Simulation summary

crystal	space group	functional	result
V4SiC2	Cmcm, no. 63	r²SCAN	field gradient Vzz (Si) -0.75 ×10²¹ V/m²; field gradient's asymmetry (Si) 0.29; field gradient Vzz (C) -0.74 ×10²¹ V/m²; field gradient's asymmetry (C) 0.29
V2RhPd	P4/mmm, no. 123	r²SCAN	field gradient Vzz (V) 2.56 ×10²¹ V/m²; field gradient's asymmetry (V) 0.00; quadrupole coupling size (V) 3.21 MHz; highest NQR line (V) 0.689 MHz; field gradient Vzz (Rh) 4.36 ×10²¹ V/m²; field gradient's asymmetry (Rh) 0.00
C9H14Cl3HgN	Ama2, no. 40	r2SCAN+rVV10	field gradient Vzz (N) -0.62 ×10²¹ V/m²; field gradient's asymmetry (N) 0.84; quadrupole coupling size (N) 0.304 MHz; highest NQR line (N) 0.292 MHz
SrCuAuGe2	I-4m2, no. 119	r²SCAN	field gradient Vzz (Sr) 0.14 ×10²¹ V/m²; field gradient's asymmetry (Sr) 0.00; quadrupole coupling size (Sr) 1.06 MHz; highest NQR line (Sr) 0.177 MHz; field gradient Vzz (Cu) -0.22 ×10²¹ V/m²; field gradient's asymmetry (Cu) 0.00